{"compound": "dehydrated amorphous SiO2 with 1.4 free OH groups per nm² and strained, exposed Si atoms", "system": "reaction MoOCl4 → MoOCl3* + Cl*, 1.45 nm² supercell, gas pressure 10 Pa", "method": "transition-state theory on optB88-vdW//r²SCAN+rVV10", "remark": "r2SCAN+rVV10 missed its lab check on sticking probabilities; a higher saddle may lie on the way; an upper limit; no saddle was found; one patch of a glass that a learned potential made; the slab has a lower form", "log10 of the site-normalised net rate (s⁻¹) at 150 °C, parallel reactions not considered": 4.2, "log10 of the site-normalised net rate (s⁻¹) at 250 °C, parallel reactions not considered": 4.2, "log10 of the site-normalised net rate (s⁻¹) at 350 °C, parallel reactions not considered": 4.1, "log10 of the site-normalised net rate (s⁻¹) at 450 °C, parallel reactions not considered": 4.1}